Calculated properties

| Formula | Symmetry | Case | Theory | Result |
|---|---|---|---|---|
| CdInS2Br | C2/m | lattice fixed to that of CdBiS2Br | HSE06@PBE | computed Eg (direct) 1.729 eV |
| VSeTe | - | ultrathin sheet, in-plane strain: +1%, biaxial | DFT-r2SCAN | ionization potential (IP) 5.53 eV |
| TaWCo6 | P4/mmm | - | rSCAN | DOS within ~0.2 eV of EF 0.841 states/eV per atom |
| LaCu2Si2 | I4/mmm | - | MS2 | DOS within ~0.2 eV of EF 0.265 states/eV per atom |